## SnGe3 [R-3m]
PBEsol results
average DOS within approximately ±0.4 eV of the Fermi level: 0.085 states/eV per atom

## FrPtF6 [R-3m], Ag substituting for Pt, 1 in 4
mBEEF results
average DOS within approximately ±0.4 eV of the Fermi level: 0.752 states/eV per atom